Calculated properties

crystal	symmetry	case	experiment	method	remark	result
chalcopyrite-type CuPN2	-	at 300 kelvin	-	r²SCAN	-	κL,a 14 W/m-K; κL along b 14 W/m-K; LTC along the c-axis 17 W/m-K
neodymium oxychloride (NdOCl)	P4/nmm	at 300 kelvin	-	r²SCAN	-	κph 5.9 W/m-K; κL (isotopically pure) 6.0 W/m-K; κ_lat (grain size 100 nm) 4.6 W/m-K; phononic thermal diffusivity 3.0 mm²/s; constant-volume heat capacity 1.95 MJ/(m³ K); heat-capacity-weighted mean anharmonic linewidth relative to frequency (%) 2.0
InAsS4	I-4	at 300 kelvin	-	r2SCAN+rVV10	-	κL,a 2.2 W/m-K; κL along b 2.2 W/m-K; LTC along the c-axis 3.4 W/m-K
BaZn2Si2O7	Cmcm	at 300 K	-	r²SCAN	-	κL,a 3.3 W/m-K; κL along b 1.9 W/m-K; LTC along the c-axis 3.0 W/m-K
FeRuP4	P2/m	at 300 kelvin	-	r²SCAN	-	κL,a 42 W/m-K; κL along b 48 W/m-K; LTC along the c-axis 41 W/m-K
Cu2GaBS4	I-4	at 300 kelvin	-	r²SCAN	-	κL,a 6.7 W/m-K; κL along b 6.7 W/m-K; LTC along the c-axis 7.2 W/m-K
monoclinic arsenic triselenide	-	at 300 kelvin	As2Se3 (amorphous): thermal conductivity 0.205 W/(m K)	r2SCAN+rVV10	-	κL,a 1.8 W/m-K; κL along b 0.69 W/m-K; LTC along the c-axis 3.2 W/m-K
Sr3MgIrO6	R-3c	at 300 kelvin	-	r²SCAN	-	κL,a 3.4 W/m-K; κL along b 3.4 W/m-K; LTC along the c-axis 4.8 W/m-K
Al7C3N3	P63mc	at 300 K	-	r²SCAN	-	κph 41 W/m-K; κL (isotopically pure) 41 W/m-K; κ_lat (grain size 100 nm) 23 W/m-K; phononic thermal diffusivity 17 mm²/s; constant-volume heat capacity 2.41 MJ/(m³ K); heat-capacity-weighted mean anharmonic linewidth relative to frequency (%) 0.61
MgHgTe2	P-4m2	at 300 K	-	r2SCAN+rVV10	-	κL,a 1.3 W/m-K; κL along b 1.3 W/m-K; LTC along the c-axis 0.95 W/m-K
stannite Cu2HgSnSe4	I-42m	at 300 K	-	r²SCAN	-	κL,a 1.9 W/m-K; κL along b 1.9 W/m-K; LTC along the c-axis 1.5 W/m-K
SrMn2AsP	I4mm	at 300 kelvin	-	r²SCAN	-	κph 3.8 W/m-K; κL (isotopically pure) 3.8 W/m-K; κ_lat (grain size 100 nm) 2.8 W/m-K; phononic thermal diffusivity 2.0 mm²/s; constant-volume heat capacity 1.87 MJ/(m³ K); heat-capacity-weighted mean anharmonic linewidth relative to frequency (%) 1.4
Bi2FePd3O8	P-1	at 300 kelvin	-	r2SCAN+U	metallic, and in good metals electrons carry most of the heat; the lattice part leaves out scattering by electrons, so may be too high	κL,a 3.6 W/m-K; κL along b 5.3 W/m-K; LTC along the c-axis 4.8 W/m-K
Sn3Se2S2	C2/m	at 300 kelvin	-	r2SCAN+rVV10	-	κL,a 1.2 W/m-K; κL along b 2.4 W/m-K; LTC along the c-axis 0.71 W/m-K
Ca3VN3	Cmcm	at 300 kelvin	-	r²SCAN	-	κL,a 6.6 W/m-K; κL along b 8.3 W/m-K; LTC along the c-axis 9.8 W/m-K
SnSeS	C2/m	at 600 K	-	r2SCAN+rVV10	-	κL,a 0.90 W/m-K; κL along b 5.5 W/m-K; LTC along the c-axis 5.7 W/m-K